[hybrid DFT (HSE06)] double perovskite WCoCa2O6, neutral O vacancy (V_O) (site 1 of 3), vs. pure elements, 40 atoms/cell (remark: doubtful: it includes the strain energy of another functional's geometry): ΔEf = 5.98 eV
[DFT (r2SCAN)] Bi2ZnF12, neutral F vacancy (V_F) (site 1 of 6) in a sheet, vs. pure elements, 30 atoms/cell (remark: doubtful: it includes the strain energy of another functional's geometry): ΔEf = 2.09 eV
[DFT-LDA] MgHfO3 [R-3], neutral Hf interstitial, 40-atom cell, from the pure elements (remark: doubtful: it includes the strain energy of another functional's geometry): ΔEf = 5.29 eV
[DFT (r2SCAN)] SmSF [P4/nmm], neutral Sm vacancy (V_Sm), vs. pure elements, 24 atoms/cell: ΔEf = 9.36 eV
[DFT (PBEsol)] Al5Cu2Ag3 [Cm], neutral Al vacancy (V_Al) (next to 4 Ag, 6 Al and 2 Cu), vs. pure elements, 30 atoms/cell (remark: doubtful): ΔEf = 0.36 eV
[PET-OMat-S (machine-learned potential)] Al5InN5P [Cm], neutral N vacancy (V_N) (site 2 of 5), vs. pure elements, 36 atoms/cell: ΔEf = 4.01 eV
[hybrid DFT (HSE06)] MoMg3O6 [R3], neutral Mg on the Mo site (Mg_Mo), vs. pure elements, 70 atoms/cell (remark: doubtful: it includes the strain energy of another functional's geometry): ΔEf = 9.09 eV
[PET-OMat-S+D3(BJ) (machine-learned potential)] KRbSb2S4 [C2], neutral Rb vacancy (V_Rb), vs. pure elements, 32 atoms/cell: ΔEf = 3.17 eV
[PBEsol+D3] TlAgNa2F6 [R3], neutral Na vacancy (V_Na) (site 2 of 2), vs. pure elements, 30 atoms/cell (remark: doubtful: it includes the strain energy of another functional's geometry): ΔEf = 4.62 eV
[r2SCAN+rVV10+SOC] Cd4SSe3 [Amm2], neutral native Se interstitial (Se_i), vs. pure elements, 32 atoms/cell (remark: doubtful: it includes the strain energy of another functional's geometry): ΔEf = 1.32 eV
[rVV10] Mo3NbSe6Te2 [P3m1], neutral Te vacancy (V_Te) (site 2 of 2), vs. pure elements, 36 atoms/cell: ΔEf = 2.14 eV
[DFT (r2SCAN)] InGa3P2As2 [R3m], neutral Ga-on-P antisite (site 3 of 4), 48-atom cell, from the pure elements: ΔEf = 2.50 eV